We ran optB88-vdW//r2SCAN+rVV10 on the reaction O-H* + HfCp(NMe2)3 → O-Hf(C5H5)(NMe2)2* + HNMe2 (HfCp(NMe2)3 = (cyclopentadienyl)tris(dimethylamido)hafnium) at a full inhibitor layer of bis(dimethylamino)dimethylsilane (bound by SiMe2(NMe2)2 + H* → SiC4H12N* + C2H7N; 2.1 per nm²) on amorphous SiO2 surface with an OH density of 4.1 nm⁻² (1.45 nm² cell) (remark: not checked against measurements; includes a rearrangement of the surface; one patch of a glass that a learned potential made; the slab has a lower form) and found that its reaction energy to the adsorbed products, relative to the separated reactants is -1.10 eV and its E(separated products) − E(separated reactants) is -0.66 eV.